DFT results

Within rev-vdW-DF2, the reaction Al(CH3)3* + NiCl2* → Al(CH3)3Cl* + NiCl* on Al/Ni-terminated NiAl(110) (remark: this method missed its lab check; close to its periodic image, so may depend on the cell's size; a lower path, on which other bonds change too, may exist; only an estimate, as no saddle converged; further bonds break past the saddle) is found to have an Ea relative to separately adsorbed reactants of 0.79 eV.

Within HSE06 on r2SCAN geometries, an O atom (bonded to 2 Ga and 1 Zn; 3.44 Å from the defect) at an O vacancy holding two H (charge +2; as one H on metal and a hydroxyl; the missing O was bonded to 2 In, 1 Ga and 1 Zn; nearest metals Ga at 1.7 Å, Zn at 2.2 Å, In at 2.3 Å, In at 2.3 Å and In at 3.7 Å) in amorphous InGaZnO4 (cooled at 270 K/ps) (remark: such values missed their lab check; a learned potential made the glass) is found to have an oxygen-17 quadrupolar coupling C_Q of 5.47 MHz.

Within rev-vdW-DF2//r2SCAN+rVV10, the reaction O-H* + Si3H8 → O-SiH(SiH3)2* + H2 on a-Al2O3 with an OH site density of 7.2 sites/nm² (supercell area of 1.11 nm²) (remark: not checked against measurements; one patch of a glass that a learned potential made; other bonds change too; the slab has a lower form) is found to have an energy change of reaction from isolated reactants to adsorbed products of -0.70 eV, an overall energy change of reaction from isolated reactants to isolated products of -0.61 eV and a byproduct desorption energy, E_des of 0.09 eV.

the gas-phase reaction Si(CH3)3(N(CH3)2) + SiH(OSiH3)3 → SiH(CH3)3 + Si(OSiH3)3(N(CH3)2) (second reactant: a molecular model of a hydride; surface modeled: silica) was studied in r2SCAN-D4//ωB97X-D3(BJ) (remark: not checked against measurements), where its enthalpy of reaction at 298 K equals -22.6 kJ mol⁻¹.

Within HSE06, Ge replacing one Sn atom in isolated 1L puckered SnSe (remark: a lower bound, as the guest's own compounds aren't counted; not checked against measurements) is found to have an E_form of the neutral defect, Sn-rich, Ge reference: diamond-structure bulk of 0.46 eV and an E_form of the neutral defect, Se-rich, Ge reference: diamond-structure bulk of -0.32 eV.

Bis(cyclopentadienyl)ruthenium adsorbed on AlN(0001) with three NH2 and one NH3 per four surface Al atoms (surface cell area 1.00 nm², p = 10 Pa) was studied in transition-state theory on HSE06-D3(BJ)//r2SCAN+rVV10 (remark: not checked against measurements; the polar slab has an unscreened field), where its log10 of the equilibrium site occupancy (fraction of sites) by the intact molecule at 250 °C, neglecting reactions equals -7.4.

the unimolecular gas-phase decomposition of Mo(CO)2(N2) to Mo(CO)2 + N2 was studied in CCSD(T)//ωB97X-D3(BJ) (remark: not checked against measurements; some of this molecule's thresholds have a large triples correction; a ground state's spin is unsure), where its ΔE_diss(0 K) equals 1.26 eV.

Within r²SCAN, carbon at the silicon position complexed with an interstitial hydrogen atom in beta-Si3N4 (P63/m, no. 176) (defect charge of -3) (remark: such values missed their lab check) is found to have an initial-state N 1s core-level binding-energy shift relative to the perfect crystal (single atom 1.7 Å from the defect center, lower value of the 2 inequivalent sites at that distance) of -1.21 eV, a N 1s BE shift vs. defect-free bulk in the initial-state approximation (single atom 1.7 Å from the defect centre, higher-valued of 2 environments at this distance) of -1.15 eV, an initial-state N 1s core-level binding-energy shift relative to the perfect crystal (single atom 2.3 Å from the defect center, lower value of the 2 inequivalent sites at that distance) of -3.69 eV, a N 1s BE shift vs. defect-free bulk in the initial-state approximation (single atom 2.3 Å from the defect centre, higher-valued of 2 environments at this distance) of -3.15 eV, an initial-state N 1s core-level binding-energy shift relative to the perfect crystal (single atom 3.1 Å from the defect center, lower value of the 2 inequivalent sites at that distance) of -1.65 eV and a N 1s BE shift vs. defect-free bulk in the initial-state approximation (single atom 3.1 Å from the defect centre, higher-valued of 2 environments at this distance) of -1.47 eV.

The reaction GeH3(g) + H* → GeH4(g) (abstraction by a radical) at a surface Ge atom on hydrogen-covered germanium (111) surface (surface supercell of 1.25 nm²) was studied in HSE06-D3(BJ)//r2SCAN+rVV10 (remark: r2SCAN+rVV10 missed its lab check on barriers), where its Ea from the adsorbed state equals 0.22 eV, its ΔETS with reactants at infinite separation as reference equals -0.05 eV, its Eb,rev referenced to the adsorbed products equals 0.77 eV and its overall energy barrier including desorption (largest rise from any state to a later one) equals 0.23 eV.

Randomly distributed N interstitials in AlRh (Pm-3m, no. 221) (defect-to-lattice-site ratio 11.8:100, frozen ions, orientationally averaged) was studied in PBEsol + Kubo-Greenwood (remark: not checked against measurements; a cell changed shape, which a film might not allow; not fully relaxed), where its residual resistivity ρ0 equals 196 μΩ cm and its specific residual resistivity of the defects ρ0/c equals 17 μΩ cm per % of sites.

The reaction RuCpEt(CO)2 → Ru(C5H5)Et(CO)* + CO* (RuCpEt(CO)2 = dicarbonyl(cyclopentadienyl)(ethyl)ruthenium) on bare C54-TiSi2(001) (1.57 nm² cell, gas at 10 Pa) was studied in transition-state theory on rev-vdW-DF2//r2SCAN+rVV10 (remark: this method missed its lab check on sticking probabilities; a higher saddle may lie on the way; includes a rearrangement of the surface; other bonds change too; the adsorbed molecule has a nearly broken bond; the slab has a lower form), where its log10 of the rate constant from the adsorbed state in s⁻¹ at 250 °C equals 11.6.

Within r2SCAN+rVV10, the etch step F(g) → F (on its neighbour Si), with the surface's Si-Si parted (the first reaction of F• near the Si-Si back bond of (*Si)2(*SiF)SiF) on Si(100)-(2×1) passivated with one F per dimer atom (two per dimer) (cell area 1.18 nm²) (remark: this method missed its lab check on barriers; another bond may react more easily; no saddle was found; semilocal DFT tends to lower or remove radicals' barriers) is found to have a barrier height measured from the initial state of the reaction path of 0.00 eV.

Within r²SCAN, niobium at the zirconium position in monoclinic ZrO2 (P21/c, no. 14) (lowest-energy configuration for each charge state) (remark: not checked against measurements) is found to have an Ω_rel at q = 0 of -1.7 Å3.

gaseous Hf(MeCp)(NMe2)2⁺ (cation of: bis(dimethylamido)(methylcyclopentadienyl)hafnium) was studied in ωB97M-V//ωB97X-D3(BJ), where its ground-state spin multiplicity (2S + 1) equals 1.

Within r2SCAN-D4//ωB97X-D3(BJ), the gas-phase DEA reaction CHF=CH + e⁻ → C2H2 + F⁻ (parent molecule: 2-fluorovinyl radical) (remark: not checked against measurements) is found to have a thermodynamic threshold energy at 0 K of -0.98 eV.

Within transition-state theory on optB88-vdW//r2SCAN+rVV10, the reaction O-H* + Ru(cymene)(chd) → O-Ru(cymene)(chd·H)* (Ru(cymene)(chd) = (1,3-cyclohexadiene)(p-cymene)ruthenium) on methylated amorphous SiO2 with 2.8 × 10¹⁴ Si-CH3/cm² and 1.4 × 10¹⁴ OH/cm² (SiOCH model) (surface cell area 1.45 nm², p = 10 Pa) (remark: r2SCAN+rVV10 missed its lab check on sticking probabilities; a lower path may exist; one patch of a glass that a learned potential made; the slab may have a lower form) is found to have an activation energy for reaction out of the adsorbed state from the Arrhenius equation at 250 °C of 0.93 eV, a log10 of the rate constant from the adsorbed state in s⁻¹ at 250 °C of 3.0, a log kb (base 10, backward reaction, s⁻¹) at 250 °C of 7.1 and a log10 of the gross forward rate per site in s⁻¹ at 250 °C, not corrected for the reverse reaction of -1.3.

Silver at the tantalum position in Ta2N (P-31m, no. 162) was studied in RPBE on r2SCAN geometries (remark: not checked against measurements), where its E_sol(Ag), μ_Ag = E_bulk(Ag), μ_Ta = E_bulk(Ta) equals 3.19 eV.

Within HSE06 on r2SCAN+rVV10 geometries, Ge-substituted Pbca Hf0.5Zr0.5O2 (antipolar orthorhombic), Ge/(all cations) = 6.25% (on a (001) polar-phase template at 0% epitaxial strain, in its own energetically favored orientation, one Hf15Zr15Ge2O64 quasirandom configuration) (remark: not checked against measurements) is found to have a ΔE relative to the polar Pca2_1 film of 29.7 meV per formula unit.

A Zn atom (neighbours O at 1.88 and 1.92 Å; nearest metal Zn at 2.70 Å; 1.5 Å from the defect) with the most spin in its sphere at an O vacancy (charge +1; the missing O was bonded to 1 Ga and 2 Zn; nearest metals Zn at 1.5 Å, Zn at 1.8 Å, Ga at 2.9 Å, Zn at 3.0 Å and Zn at 3.5 Å) in amorphous Ga-Zn oxide (Ga:Zn = 1:5) was studied in LAK on r2SCAN geometries (remark: not checked against measurements; a learned potential made the glass; it may ionize in a larger cell; the isotropic part lacks core polarization; this form is never the stable one in HSE06), where its zinc-67 isotropic hyperfine constant equals 481 MHz, its smallest-magnitude principal component of the zinc-67 hyperfine interaction equals 470 MHz, its ⁶⁷Zn HFC tensor principal value of intermediate magnitude equals 472 MHz and its ⁶⁷Zn hyperfine coupling Azz (largest-magnitude principal value) equals 499 MHz.

Within rev-vdW-DF2, CH3(a) → CH2(a) + H(a) on the Ru(10-11) facet is found to have a TS C···H distance (bond cleavage) of 1.61 Å, a magnitude of the imaginary vibrational wavenumber at the saddle point, slab kept rigid of 865 cm-1, a net adsorbate charge at the transition state from Bader analysis of -0.39 e and a ZPE correction to Ea,fwd of -0.12 eV.

the cleavage of the Ge–H bond in the SiGe cluster model Ge(SiH3)2F-H by aqueous F⁻ (with 3 extra explicit water molecules and 1 M etchant, via an associative route) was studied in ωB97M-V/SMD//B3LYP-D4 (remark: this method missed its lab check), where its electronic energy change on forming the reactant complex from the isolated reactants equals -37.2 kJ mol⁻¹, its electronic energy of the first saddle point (Ge–O bond making with 2 H transfers) relative to the separated-reactant asymptote equals 6.8 kJ mol⁻¹, its ΔE_elec of the intermediate (adduct) vs. separated reactants equals -20.0 kJ mol⁻¹, its electronic energy of the second transition state relative to the separated reactants (Ge-F forms, Ge-H breaks and 2 H transfers) equals 100.4 kJ/mol and its ΔE_elec of the product complex vs. separated reactants equals -46.8 kJ mol⁻¹.

Within transition-state theory on rev-vdW-DF2//r2SCAN+rVV10, the ligand transfer O* + NbF5 → O-NbF4* + F*, which hands F to a top Zn atom (originally bonded to 3 O) on unmodified (10-10) surface of B4-type (wurtzite) ZnO (cell area 1.34 nm²) (remark: not checked against measurements; a higher saddle may lie on the way) is found to have a log10 of the first-order rate constant in s⁻¹ for reaction of the adsorbed reactant at 150 °C of 6.9, a log10 of the first-order rate constant in s⁻¹ for reaction of the adsorbed reactant at 250 °C of 8.1 and a log10 of the first-order rate constant in s⁻¹ for reaction of the adsorbed reactant at 350 °C of 8.9.

Tetrakis(dimethylamido)hafnium adsorbed on a full inhibitor layer of iodoethane (bound by EtI → C2H5* + I*; 1.7 per nm²), less one molecule per cell, on amorphous HfO2 with 6.7 OH per nm² (1.19 nm² cell) was studied in transition-state theory on rev-vdW-DF2//r2SCAN+rVV10 (remark: not checked against measurements; one patch of a glass that a learned potential made; with estimated vibrations), where its Arrhenius activation energy of molecular desorption at 250 °C equals 1.07 eV, its log10 of the rate coefficient for molecular desorption in s⁻¹ at 150 °C equals 10.0 and its log10 of the rate coefficient for molecular desorption in s⁻¹ at 250 °C equals 12.5.

interstitial H at the coincidence interface of NiAl(110) with bcc Ta(110) (one solute atom per 0.70 nm², with Ta strained 0.1% and 0.1% to fit a 2:3 surface-cell match at 0° rotation) was studied in RPBE (remark: not checked against measurements; an idealized interface, with no sites tried inside the Ta), where its E_seg,min (bulk interstitial reference in NiAl, negative = bound) equals -0.99 eV.